{"formula": "rhombohedral ScInSe2", "sg": "R3m", "xc": "MVS", "theoretical bandgap energy [eV]": 0.25}
{"formula": "tetragonal FrK2CrO4", "sg": "I-42m", "xc": "DFT (PBEsol)", "theoretical bandgap energy [eV]": 0.00}